Simulation summary

We ran rVV10 on C18H12ClN3O3 [P-1] (at 2 GPa) and found that its d_max from Cl to its first coordination shell is 1.760 Å and its volume strain εV is -9.411 %.

When Nb4TiC4 [I4/m] is calculated with MACE-MPA-0 (machine-learned potential), the B0 is 248 GPa.